Relaxed structures from a DFT study of these cases:
- interstitial B in Ta2N (P-31m)
- a neutral N vacancy in Ta2N (P-31m); the lowest of the inequivalent N sites
- B trapped at a vacancy of N in Ta2N (P-31m); the lowest of the inequivalent N sites
- a neutral Ta vacancy in Ta2N (P-31m)
- B trapped at a vacancy of Ta in Ta2N (P-31m); B next to 5 Ta and 2 N
- B migration by the interstitial mechanism in Ta2N (P-31m); at rest B takes a site of N and pushes that atom out

They can include metastable forms, forms that only their symmetry keeps from distorting, and reference structures, such as a clean host or a free molecule. Many lattices were held, and may come from another functional. Learned potentials proposed many of the starting structures, and made any amorphous part.

A supercell (1 B, 36 N and 72 Ta atoms), relaxed in r2SCAN:
109
Lattice="-5.2978 9.176 4.9367 5.2978 9.176 -4.9367 -10.5956 0 -4.9367" pbc="T T T"
N -5.298 9.165 -9.858
Ta -6.183 10.705 -8.653
Ta -6.182 7.638 -8.649
Ta -3.529 9.173 -8.645
N -2.646 7.644 -7.4
Ta -4.408 7.636 -6.159
Ta -7.062 9.165 -6.172
Ta -4.416 10.703 -6.164
Ta -7.066 12.238 -6.164
Ta -7.058 6.115 -6.148
Ta -1.767 9.187 -6.145
N -5.295 9.162 -4.958
N -7.961 13.77 -4.958
N -7.936 4.594 -4.921
N 0.003 9.177 -4.937
Ta -6.255 10.708 -3.794
Ta -3.496 12.169 -3.794
Ta -6.141 13.828 -3.794
Ta -6.177 1.531 -3.723
Ta -3.533 3.049 -3.73
Ta -8.828 3.059 -3.716
Ta -11.479 4.591 -3.716
Ta -6.172 4.592 -3.712
Ta -0.875 4.574 -3.662
Ta -8.828 6.122 -3.708
Ta -3.517 6.11 -3.714
Ta 1.757 6.123 -3.73
Ta -6.183 7.643 -3.726
Ta -0.884 7.635 -3.722
Ta -11.481 7.651 -3.723
Ta -8.852 9.165 -3.704
Ta -3.531 9.151 -3.739
Ta 1.764 9.172 -3.723
Ta -11.488 10.713 -3.722
Ta -0.86 10.692 -3.704
Ta -8.853 12.248 -3.739
Ta 1.762 12.235 -3.709
Ta -11.493 13.756 -3.714
Ta -0.878 13.765 -3.727
Ta -8.833 15.298 -3.727
Ta -3.509 15.308 -3.739
Ta -6.18 16.85 -3.704
B -5.298 12.236 -2.601
N -7.942 1.53 -2.47
N -2.646 1.52 -2.453
N -10.596 3.059 -2.472
N -5.285 3.062 -2.471
N -10.597 6.123 -2.47
N -5.286 6.129 -2.469
N -0.01 6.12 -2.453
N -2.647 7.642 -2.467
N 2.644 7.635 -2.471
N -7.945 7.653 -2.463
N -13.237 10.713 -2.453
N -7.97 10.702 -2.484
N -2.633 10.688 -2.484
N 2.646 10.702 -2.471
N -10.601 12.236 -2.467
N -0.005 12.234 -2.463
N -10.592 15.278 -2.469
N -5.29 15.317 -2.484
N -0.015 15.299 -2.469
N 0 3.059 -2.34
Ta -4.377 10.733 -1.252
Ta -7.059 12.19 -1.251
Ta -4.456 13.784 -1.252
Ta -4.414 1.534 -1.216
Ta -7.055 3.067 -1.235
Ta -1.785 3.051 -1.171
Ta -9.709 4.589 -1.227
Ta -4.415 4.596 -1.211
Ta 0.885 4.609 -1.171
Ta -12.372 6.122 -1.235
Ta -7.057 6.13 -1.222
Ta -1.777 6.132 -1.194
Ta -9.721 7.642 -1.208
Ta 0.886 7.644 -1.216
Ta -4.415 7.665 -1.218
Ta -12.366 9.175 -1.216
Ta -7.073 9.18 -1.204
Ta -1.755 9.167 -1.225
Ta -9.726 10.702 -1.225
Ta 0.892 10.702 -1.208
Ta -12.344 12.238 -1.194
Ta -1.763 12.226 -1.205
Ta -9.698 13.757 -1.218
Ta 0.87 13.765 -1.222
Ta -7.057 15.301 -1.204
Ta -1.781 15.285 -1.219
Ta -4.412 16.838 -1.225
N -7.935 4.599 -0.021
N -2.659 4.595 0.016
N -10.598 9.179 0
N -5.303 9.216 0.008
N -0.001 9.174 0
N -5.298 12.235 0.018
N -7.911 13.75 0.008
N -2.679 13.741 0.007
Ta -3.539 6.124 1.224
Ta -6.181 7.664 1.222
Ta -8.819 9.182 1.215
Ta -3.523 9.181 1.207
Ta -6.173 10.721 1.275
Ta -3.548 12.235 1.275
N -7.943 7.652 2.47
N -2.657 7.657 2.466
Ta -4.421 7.644 3.726
Ta -7.07 9.16 3.743
Ta -4.398 10.694 3.765

A supercell (1 B, 36 N and 72 Ta atoms), relaxed in r2SCAN:
109
Lattice="-5.2978 9.176 4.9367 5.2978 9.176 -4.9367 -10.5956 0 -4.9367" pbc="T T T"
Ta -6.181 7.646 -8.664
Ta -3.528 9.161 -8.678
Ta -6.201 10.698 -8.704
N -5.287 6.124 -7.405
N -2.652 7.646 -7.404
N -7.942 7.657 -7.399
Ta -7.059 6.122 -6.161
Ta -1.767 9.176 -6.157
Ta -4.45 10.686 -6.228
Ta -7.063 12.274 -6.227
Ta -4.412 7.649 -6.149
Ta -7.08 9.182 -6.145
N -7.936 4.593 -4.954
N -2.66 4.594 -4.918
N -5.298 9.198 -4.936
N -0.001 9.177 -4.936
B -5.297 12.235 -4.936
N -7.928 13.754 -4.936
N -2.668 13.754 -4.937
Ta -8.815 3.045 -3.768
Ta -11.476 4.609 -3.767
Ta -6.178 1.528 -3.717
Ta -3.54 3.061 -3.704
Ta -6.181 4.589 -3.727
Ta -0.885 4.59 -3.712
Ta -8.82 6.129 -3.741
Ta -3.538 6.122 -3.712
Ta 1.771 6.123 -3.704
Ta -6.185 7.648 -3.724
Ta -0.881 7.647 -3.725
Ta -11.479 7.651 -3.718
Ta -8.829 9.176 -3.716
Ta -3.518 9.184 -3.728
Ta 1.763 9.174 -3.718
Ta -11.48 10.704 -3.725
Ta -0.883 10.707 -3.716
Ta -8.832 12.219 -3.727
Ta 1.75 12.238 -3.741
Ta -11.472 13.767 -3.712
Ta -0.883 13.761 -3.724
Ta -8.827 15.296 -3.723
Ta -3.546 15.304 -3.728
Ta -6.182 16.823 -3.716
Ta -6.146 10.687 -3.645
Ta -3.532 12.275 -3.645
Ta -6.214 13.744 -3.645
N -10.596 3.059 -2.614
N -7.941 1.522 -2.487
N -2.654 1.527 -2.468
N -5.31 3.058 -2.462
N -0.001 3.059 -2.468
N -10.593 6.128 -2.487
N -5.31 6.124 -2.468
N -0.001 6.123 -2.468
N -13.239 7.638 -2.462
N -7.945 7.645 -2.468
N -2.655 7.658 -2.474
N -13.241 10.703 -2.468
N 2.638 10.704 -2.487
N -10.585 12.234 -2.473
N 0 12.238 -2.468
N 0 15.281 -2.468
N -2.656 16.814 -2.474
N -7.953 10.698 -2.449
N -2.639 10.704 -2.449
N -5.302 15.303 -2.449
N -5.298 12.236 -2.321
Ta -9.68 4.569 -1.291
Ta -4.414 1.528 -1.21
Ta -7.063 3.043 -1.208
Ta -1.769 3.06 -1.224
Ta -4.422 4.591 -1.224
Ta 0.884 4.59 -1.225
Ta -12.349 6.128 -1.208
Ta -7.067 6.12 -1.213
Ta -1.772 6.124 -1.231
Ta -9.712 7.647 -1.22
Ta -4.416 7.646 -1.209
Ta 0.88 7.647 -1.21
Ta -12.361 9.179 -1.21
Ta -7.069 9.161 -1.195
Ta -1.764 9.175 -1.218
Ta -9.716 10.704 -1.218
Ta -4.396 10.699 -1.168
Ta 0.883 10.707 -1.22
Ta -12.354 12.237 -1.231
Ta -7.08 12.222 -1.169
Ta -1.75 12.238 -1.195
Ta -9.714 13.765 -1.209
Ta -4.42 13.785 -1.168
Ta 0.883 13.761 -1.213
Ta -7.075 15.306 -1.195
Ta -1.765 15.294 -1.209
Ta -4.415 16.827 -1.218
N -2.66 4.596 -0.017
N -10.596 9.176 0.001
N -5.297 9.164 0.018
N -0.001 9.177 0.001
N -2.639 13.771 0.018
Ta -3.534 6.118 1.21
Ta -6.182 7.641 1.225
Ta -8.831 9.179 1.212
Ta -3.53 9.169 1.232
Ta -6.182 10.703 1.225
Ta -3.53 12.236 1.225
Ta -4.415 7.64 3.713
Ta -7.067 9.169 3.705
Ta -4.415 10.703 3.712
N -5.3 9.164 4.92

A supercell (1 B, 36 N and 72 Ta atoms), relaxed in r2SCAN:
109
Lattice="-5.2978 9.176 4.9367 5.2978 9.176 -4.9367 -10.5956 0 -4.9367" pbc="T T T"
Ta -6.175 7.605 -8.604
Ta -3.497 9.172 -8.641
Ta -6.197 10.718 -8.64
N -7.956 7.658 -7.388
N -5.303 12.242 -7.396
N -5.284 6.099 -7.277
Ta -1.761 9.173 -6.162
Ta -7.082 12.246 -6.162
Ta -7.08 6.127 -6.117
Ta -4.393 7.648 -6.106
Ta -7.072 9.191 -6.133
Ta -4.416 10.711 -6.147
N -7.953 4.586 -4.925
N -2.637 4.581 -4.921
N -5.299 9.186 -4.927
N -0.003 9.174 -4.942
N -7.987 13.78 -4.941
Ta -0.884 13.735 -3.771
Ta -6.174 1.531 -3.724
Ta -8.832 3.059 -3.709
Ta -3.529 3.056 -3.708
Ta -11.475 4.594 -3.728
Ta -6.181 4.592 -3.713
Ta -0.872 4.59 -3.716
Ta -8.832 6.117 -3.706
Ta -3.53 6.118 -3.715
Ta 1.765 6.131 -3.73
Ta -11.475 7.646 -3.718
Ta -6.181 7.648 -3.715
Ta -0.885 7.651 -3.723
Ta -8.83 9.173 -3.724
Ta -3.533 9.181 -3.71
Ta 1.761 9.175 -3.716
Ta -11.479 10.706 -3.72
Ta -6.185 10.712 -3.716
Ta -0.887 10.697 -3.718
Ta -8.839 12.219 -3.729
Ta -3.537 12.23 -3.727
Ta 1.771 12.22 -3.744
Ta -11.462 13.759 -3.662
Ta -6.197 13.764 -3.718
Ta -8.843 15.28 -3.663
Ta -3.553 15.282 -3.741
Ta -6.18 16.809 -3.721
N -7.944 1.538 -2.461
N -2.651 1.538 -2.475
N -5.298 3.058 -2.468
N -10.603 6.119 -2.463
N -5.298 6.121 -2.468
N 0.008 6.12 -2.473
N -7.948 7.65 -2.467
N -2.647 7.651 -2.469
N -13.228 10.703 -2.475
N -7.948 10.709 -2.47
N -2.647 10.709 -2.466
N 2.633 10.703 -2.461
N -10.601 12.224 -2.45
N -5.298 12.244 -2.468
N 0.006 12.223 -2.486
N -5.298 15.286 -2.468
N -2.662 16.795 -2.489
N -7.933 16.796 -2.447
Ta 0.867 13.759 -1.275
Ta -1.753 15.28 -1.274
Ta -4.42 1.531 -1.212
Ta -7.066 3.056 -1.228
Ta -1.764 3.06 -1.227
Ta -9.723 4.59 -1.22
Ta -4.414 4.592 -1.223
Ta 0.879 4.594 -1.209
Ta -12.36 6.131 -1.207
Ta -7.065 6.118 -1.222
Ta -1.764 6.118 -1.23
Ta -4.414 7.648 -1.222
Ta 0.88 7.646 -1.218
Ta -9.71 7.651 -1.213
Ta -12.357 9.175 -1.22
Ta -7.063 9.181 -1.226
Ta -1.765 9.173 -1.212
Ta -9.709 10.697 -1.219
Ta -4.41 10.712 -1.221
Ta 0.884 10.706 -1.216
Ta -12.366 12.22 -1.192
Ta -7.058 12.23 -1.209
Ta -1.756 12.219 -1.207
Ta -9.711 13.736 -1.166
Ta -4.397 13.763 -1.218
Ta -7.043 15.282 -1.196
Ta -4.415 16.809 -1.215
N -7.958 4.581 -0.016
N -2.642 4.586 -0.012
N -10.592 9.174 0.005
N -5.297 9.186 -0.01
N 0 9.173 0
N -2.607 13.78 0.005
N 0 15.268 0
B 0 18.322 0
Ta -3.515 6.127 1.181
Ta -6.202 7.648 1.169
Ta -8.834 9.173 1.225
Ta -3.523 9.191 1.197
Ta -6.179 10.711 1.21
Ta -3.513 12.246 1.225
N -5.311 6.099 2.341
N -2.639 7.658 2.452
N -5.292 12.242 2.46
Ta -4.42 7.605 3.667
Ta -7.097 9.172 3.704
Ta -4.398 10.718 3.703

A supercell (1 B, 36 N and 72 Ta atoms), relaxed in r2SCAN:
109
Lattice="-5.2978 9.176 4.9367 5.2978 9.176 -4.9367 -10.5956 0 -4.9367" pbc="T T T"
Ta -6.216 7.625 -8.724
Ta -3.532 9.186 -8.668
Ta -6.171 10.721 -8.677
N -2.647 7.657 -7.401
N -5.299 12.232 -7.406
Ta -7.102 6.143 -6.203
Ta -7.077 9.172 -6.21
Ta -1.759 9.188 -6.172
Ta -4.428 10.695 -6.156
Ta -7.058 12.228 -6.155
Ta -4.374 7.624 -6.123
N -0.013 9.186 -4.954
N -7.956 4.623 -4.929
N -2.644 4.588 -4.931
N -7.953 7.665 -4.932
N -10.559 9.152 -4.937
N -5.348 9.158 -4.934
N -7.944 13.758 -4.943
N -2.65 13.752 -4.921
Ta 1.738 6.105 -3.774
Ta 1.747 9.207 -3.759
Ta -11.447 13.709 -3.758
Ta -6.182 1.546 -3.716
Ta -8.83 3.074 -3.715
Ta -3.527 3.063 -3.721
Ta -11.474 4.586 -3.72
Ta -6.173 4.597 -3.728
Ta -0.884 4.588 -3.716
Ta -8.828 6.136 -3.669
Ta -3.536 6.119 -3.717
Ta -11.48 7.628 -3.73
Ta -6.2 7.647 -3.664
Ta -0.914 7.652 -3.746
Ta -8.821 9.163 -3.663
Ta -3.555 9.172 -3.718
Ta -11.465 10.675 -3.707
Ta -6.199 10.716 -3.728
Ta -0.894 10.707 -3.729
Ta -8.829 12.229 -3.72
Ta -3.54 12.229 -3.713
Ta 1.762 12.236 -3.722
Ta -6.182 13.768 -3.723
Ta -0.884 13.757 -3.707
Ta -8.809 15.34 -3.742
Ta -3.531 15.293 -3.715
Ta -6.168 16.837 -3.692
N 2.624 7.652 -2.59
N -7.959 1.542 -2.47
N -2.648 1.536 -2.469
N -5.303 3.071 -2.471
N 0.005 3.068 -2.468
N -10.593 6.105 -2.453
N -5.294 6.127 -2.455
N -0.012 6.128 -2.485
N -13.236 7.644 -2.471
N -2.652 7.65 -2.469
N -13.236 10.705 -2.468
N -7.957 10.705 -2.451
N -2.653 10.69 -2.469
N 2.653 10.714 -2.484
N -10.598 12.212 -2.467
N -5.308 12.227 -2.472
N 0.005 12.227 -2.467
B -10.592 15.287 -2.488
N -5.298 15.29 -2.467
N -7.951 7.643 -2.345
Ta 0.886 7.65 -1.273
Ta -4.416 1.537 -1.229
Ta -7.063 3.055 -1.208
Ta -1.77 3.067 -1.218
Ta -9.715 4.565 -1.198
Ta -4.413 4.591 -1.221
Ta 0.864 4.594 -1.21
Ta -12.361 6.11 -1.225
Ta -7.046 6.107 -1.17
Ta -1.765 6.127 -1.218
Ta -9.732 7.627 -1.166
Ta -4.398 7.653 -1.199
Ta -12.371 9.168 -1.202
Ta -7.067 9.195 -1.169
Ta -1.753 9.172 -1.219
Ta -9.729 10.698 -1.201
Ta -4.415 10.706 -1.21
Ta 0.891 10.724 -1.203
Ta -12.371 12.24 -1.214
Ta -7.067 12.234 -1.22
Ta -1.767 12.225 -1.228
Ta -9.745 13.725 -1.199
Ta -4.421 13.757 -1.232
Ta 0.887 13.768 -1.215
Ta -7.063 15.286 -1.21
Ta -1.766 15.288 -1.226
Ta -4.409 16.824 -1.22
N -2.65 4.59 -0.002
N -10.604 9.179 0.018
N -5.288 9.179 0.015
N -2.655 13.75 -0.023
Ta -3.531 6.112 1.214
Ta -6.179 7.646 1.222
Ta -8.827 9.18 1.224
Ta -3.522 9.173 1.222
Ta -6.173 10.708 1.23
Ta -3.531 12.227 1.208
N -5.294 6.114 2.465
N -7.945 7.647 2.468
Ta -4.414 7.649 3.703
Ta -7.061 9.182 3.711
Ta -4.411 10.715 3.71
N -5.288 9.189 4.916

A supercell (1 B, 36 N and 72 Ta atoms), relaxed in r2SCAN:
109
Lattice="-5.2978 9.176 4.9367 5.2978 9.176 -4.9367 -10.5956 0 -4.9367" pbc="T T T"
Ta -6.188 7.639 -8.659
Ta -3.532 9.166 -8.658
Ta -6.195 10.7 -8.684
N -7.944 7.643 -7.404
N -2.651 7.646 -7.399
Ta -7.059 6.12 -6.155
Ta -4.409 7.645 -6.152
Ta -1.76 9.191 -6.152
Ta -4.443 10.696 -6.192
Ta -7.059 12.264 -6.192
Ta -7.072 9.178 -6.143
N -7.934 4.595 -4.937
N -5.292 9.187 -4.931
N 0.01 9.183 -4.938
N -7.942 13.753 -4.931
N -2.662 13.765 -4.931
B -5.298 12.235 -4.832
Ta -6.18 1.529 -3.713
Ta -8.819 3.051 -3.748
Ta -3.53 3.051 -3.737
Ta -11.478 4.603 -3.748
Ta -6.171 4.587 -3.722
Ta -0.871 4.574 -3.693
Ta -8.822 6.123 -3.721
Ta -3.52 6.109 -3.715
Ta 1.757 6.12 -3.737
Ta -11.479 7.649 -3.713
Ta -6.186 7.641 -3.723
Ta -0.875 7.638 -3.731
Ta -8.853 9.164 -3.71
Ta -3.504 9.162 -3.741
Ta 1.763 9.176 -3.713
Ta -11.492 10.703 -3.73
Ta -0.862 10.693 -3.71
Ta -8.858 12.218 -3.741
Ta 1.756 12.24 -3.721
Ta -11.493 13.758 -3.715
Ta -0.877 13.764 -3.723
Ta -8.833 15.3 -3.723
Ta -3.534 15.326 -3.741
Ta -6.181 16.849 -3.71
Ta -6.168 10.659 -3.634
Ta -3.499 12.27 -3.633
Ta -6.229 13.776 -3.633
N -10.597 3.059 -2.577
N -7.947 1.529 -2.477
N -5.297 3.064 -2.467
N -10.596 6.119 -2.477
N -5.297 6.126 -2.469
N -0.01 6.11 -2.466
N -7.946 7.647 -2.462
N -2.649 7.646 -2.477
N -7.994 10.683 -2.466
N -2.607 10.677 -2.466
N 2.647 10.706 -2.477
N -10.598 12.235 -2.477
N -0.001 12.237 -2.462
N -10.59 15.289 -2.469
N -5.295 15.346 -2.466
N -0.008 15.291 -2.469
N -0.001 3.059 -2.377
Ta -9.691 4.57 -1.255
Ta -4.39 10.706 -1.283
Ta -7.077 12.213 -1.283
Ta -4.428 13.787 -1.283
Ta -4.406 1.533 -1.222
Ta -7.063 3.052 -1.206
Ta -1.779 3.054 -1.19
Ta -4.42 4.592 -1.218
Ta 0.884 4.602 -1.19
Ta -12.357 6.124 -1.206
Ta -7.065 6.125 -1.215
Ta -1.781 6.126 -1.218
Ta -9.729 7.646 -1.215
Ta 0.88 7.637 -1.221
Ta -4.418 7.665 -1.224
Ta -12.37 9.183 -1.221
Ta -7.091 9.165 -1.191
Ta -1.749 9.161 -1.226
Ta -9.736 10.698 -1.226
Ta 0.891 10.693 -1.215
Ta -12.348 12.244 -1.218
Ta -1.743 12.218 -1.191
Ta -9.696 13.758 -1.224
Ta 0.877 13.761 -1.215
Ta -7.062 15.323 -1.191
Ta -1.781 15.283 -1.224
Ta -4.412 16.847 -1.226
N -5.299 12.235 -0.099
N -2.663 4.597 0
N -10.607 9.182 -0.001
N -5.307 9.213 -0.004
N -0.001 9.164 -0.001
N -2.677 13.739 -0.004
N -7.912 13.753 -0.004
N -0.002 18.338 0
Ta -3.537 6.128 1.214
Ta -6.181 7.663 1.222
Ta -8.826 9.189 1.206
Ta -3.526 9.183 1.2
Ta -6.175 10.724 1.243
Ta -3.552 12.232 1.243
N -7.947 7.649 2.459
N -2.655 7.646 2.47
N -7.936 10.702 2.47
N -2.652 10.718 2.47
Ta -4.417 7.642 3.719
Ta -7.064 9.16 3.719
Ta -4.405 10.698 3.747

A supercell (1 B, 35 N and 72 Ta atoms), relaxed in r2SCAN:
108
Lattice="-5.2978 9.176 4.9367 5.2978 9.176 -4.9367 -10.5956 0 -4.9367" pbc="T T T"
N -5.303 9.18 -9.867
Ta -6.184 7.651 -8.653
Ta -3.534 9.174 -8.654
Ta -6.183 10.708 -8.656
N -5.298 6.12 -7.404
N -2.649 7.646 -7.403
N -2.648 10.704 -7.404
N -5.295 12.229 -7.406
Ta -7.065 6.123 -6.15
Ta -4.415 7.647 -6.153
Ta -7.062 9.179 -6.154
Ta -1.766 9.175 -6.153
Ta -4.412 10.705 -6.151
Ta -7.061 12.233 -6.153
N -7.944 4.59 -4.936
N -2.649 4.59 -4.936
N -5.297 9.175 -4.936
N -0.002 9.175 -4.936
N -7.949 13.757 -4.93
N -2.65 13.76 -4.936
Ta -6.176 1.529 -3.716
Ta -8.825 3.049 -3.725
Ta -3.528 3.059 -3.719
Ta -11.481 4.581 -3.722
Ta -6.176 4.584 -3.722
Ta -0.881 4.591 -3.721
Ta -8.812 6.106 -3.708
Ta -3.532 6.117 -3.72
Ta 1.766 6.123 -3.722
Ta -11.461 7.601 -3.742
Ta -6.18 7.643 -3.721
Ta -0.884 7.647 -3.72
Ta -8.827 9.173 -3.719
Ta -3.533 9.175 -3.72
Ta 1.763 9.179 -3.719
Ta -11.472 10.707 -3.723
Ta -6.183 10.701 -3.719
Ta -0.887 10.705 -3.721
Ta -8.832 12.231 -3.719
Ta -3.538 12.232 -3.722
Ta 1.761 12.233 -3.719
Ta -11.473 13.773 -3.725
Ta -6.184 13.759 -3.716
Ta -0.903 13.753 -3.708
Ta -8.828 15.293 -3.717
Ta -3.543 15.294 -3.725
Ta -6.182 16.825 -3.718
N -5.296 3.057 -2.468
N -0.003 3.064 -2.466
N -10.579 6.107 -2.468
N -5.296 6.116 -2.469
N -0.001 6.119 -2.469
N -7.941 7.646 -2.467
N -2.65 7.646 -2.47
N 2.648 7.649 -2.468
N -7.95 10.703 -2.468
N -2.651 10.704 -2.468
N 2.648 10.708 -2.468
N -10.594 12.241 -2.469
N -5.301 12.233 -2.468
N -0.004 12.229 -2.466
N -5.3 15.292 -2.467
N -0.018 15.283 -2.468
N -2.656 16.822 -2.47
Ta -4.414 1.525 -1.217
Ta -7.059 3.056 -1.214
Ta -1.765 3.055 -1.217
Ta -9.694 4.577 -1.228
Ta -4.413 4.583 -1.22
Ta 0.877 4.597 -1.211
Ta -12.313 6.123 -1.193
Ta -7.054 6.117 -1.211
Ta -1.769 6.117 -1.218
Ta -4.415 7.648 -1.218
Ta -9.708 7.651 -1.213
Ta 0.885 7.651 -1.22
Ta -12.392 9.214 -1.194
Ta -7.068 9.176 -1.217
Ta -1.765 9.174 -1.218
Ta -9.714 10.709 -1.217
Ta -4.421 10.705 -1.22
Ta 0.884 10.708 -1.217
Ta -7.069 12.235 -1.217
Ta -1.771 12.225 -1.211
Ta -12.363 12.256 -1.228
Ta -9.715 13.767 -1.214
Ta -4.42 13.76 -1.214
Ta 0.885 13.758 -1.214
Ta -7.065 15.293 -1.216
Ta -1.786 15.282 -1.228
Ta -4.417 16.819 -1.214
N -2.648 4.581 -0.006
N -10.59 9.178 0.007
N -5.305 9.177 -0.006
N 0.004 9.18 -0.006
N -2.653 13.766 0
Ta -3.582 6.123 1.194
Ta -6.186 7.651 1.214
Ta -8.827 9.176 1.217
Ta -3.503 9.214 1.194
Ta -6.181 10.709 1.218
Ta -3.532 12.256 1.228
B -2.651 7.646 2.469
N -7.944 10.704 2.469
N -2.649 10.725 2.469
Ta -4.434 7.601 3.743
Ta -7.068 9.173 3.72
Ta -4.422 10.707 3.723

A supercell (1 B, 36 N and 71 Ta atoms), relaxed in r2SCAN:
108
Lattice="-5.2978 9.176 4.9367 5.2978 9.176 -4.9367 -10.5956 0 -4.9367" pbc="T T T"
N -5.313 9.228 -9.835
Ta -3.543 9.16 -8.704
Ta -6.144 7.692 -8.641
Ta -6.203 10.745 -8.646
N -2.65 7.644 -7.395
N -7.941 7.66 -7.404
N -5.303 6.115 -7.309
Ta -1.763 9.172 -6.171
Ta -4.417 10.698 -6.162
Ta -7.079 6.125 -6.135
Ta -4.402 7.639 -6.126
Ta -7.073 9.187 -6.139
Ta -7.07 12.242 -6.148
B -10.459 15.475 -5.06
N -7.951 13.776 -4.953
N -7.951 4.591 -4.93
N -2.638 4.581 -4.925
N -10.588 9.18 -4.942
N -5.297 9.184 -4.932
N -0.004 9.172 -4.95
Ta -0.893 13.715 -3.772
Ta -6.172 1.531 -3.728
Ta -3.518 3.048 -3.708
Ta -8.835 3.059 -3.72
Ta -11.482 4.604 -3.722
Ta -6.178 4.588 -3.721
Ta -0.866 4.581 -3.721
Ta -8.832 6.123 -3.711
Ta -3.526 6.116 -3.72
Ta 1.776 6.134 -3.731
Ta -11.442 7.641 -3.733
Ta -0.884 7.645 -3.73
Ta -6.18 7.652 -3.716
Ta -8.823 9.181 -3.723
Ta -3.529 9.182 -3.717
Ta 1.76 9.184 -3.716
Ta -11.48 10.708 -3.715
Ta -6.18 10.713 -3.718
Ta -0.89 10.691 -3.723
Ta -8.831 12.237 -3.733
Ta -3.539 12.23 -3.724
Ta 1.762 12.239 -3.738
Ta -11.488 13.797 -3.682
Ta -6.171 13.768 -3.729
Ta -8.836 15.24 -3.659
Ta -3.542 15.301 -3.737
Ta -6.201 16.821 -3.732
N -7.963 1.505 -2.497
N -10.603 3.069 -2.463
N -5.292 3.064 -2.467
N -10.594 6.118 -2.456
N -5.297 6.115 -2.476
N 0 6.119 -2.473
N -2.643 7.649 -2.475
N -13.222 7.671 -2.48
N -7.945 7.653 -2.465
N -7.944 10.712 -2.47
N -2.651 10.707 -2.463
N 2.641 10.718 -2.462
N -10.597 12.234 -2.463
N -5.297 12.241 -2.463
N -0.006 12.205 -2.493
N -5.293 15.292 -2.471
Ta 0.895 13.813 -1.293
Ta -1.726 15.258 -1.276
Ta -4.408 1.527 -1.216
Ta -7.076 3.046 -1.242
Ta -1.759 3.059 -1.217
Ta -9.725 4.586 -1.217
Ta -4.424 4.595 -1.204
Ta 0.879 4.587 -1.215
Ta -7.066 6.109 -1.226
Ta -1.762 6.132 -1.203
Ta -12.389 6.171 -1.237
Ta -4.412 7.649 -1.237
Ta -9.705 7.651 -1.209
Ta 0.882 7.653 -1.231
Ta -12.37 9.162 -1.237
Ta -7.061 9.181 -1.218
Ta -1.765 9.175 -1.211
Ta -9.718 10.695 -1.226
Ta -4.412 10.71 -1.211
Ta 0.884 10.71 -1.22
Ta -12.364 12.225 -1.208
Ta -7.061 12.232 -1.214
Ta -1.757 12.23 -1.214
Ta -9.714 13.742 -1.186
Ta -4.401 13.77 -1.212
Ta -7.049 15.287 -1.207
Ta -4.405 16.818 -1.22
N -7.962 4.573 -0.022
N -2.652 4.606 -0.001
N -10.592 9.178 0.004
N -5.288 9.166 -0.012
N -2.632 13.768 0.006
Ta -6.176 7.594 1.172
Ta -3.493 9.133 1.207
Ta -8.824 9.175 1.23
Ta -6.157 10.674 1.235
Ta -3.522 12.229 1.224
Ta -3.528 6.135 1.284
N -5.342 6.078 2.314
N -7.926 7.649 2.469
N -7.929 10.69 2.485
N -2.661 10.698 2.473
N -5.287 12.227 2.471
Ta -7.027 9.163 3.739
Ta -4.415 10.674 3.742
